Computed values

With r2SCAN+rVV10, we obtain for a surface F atom (bonded to Al; 0.4 Å above the adsorbate-free surface's top heavy atom) beside intact adsorbed ClF3 on amorphous Al2O3 with 7.2 F per nm² (coverage 0.90 per nm²) (remark: one small patch, and a learned potential made the glass; the surface is metastable, as it has a lower form; partly dissociated, with a bond stretched by over 18%; a bond of the surface opens) an interatomic distance between bonded F and Al atoms of 1.72 Å.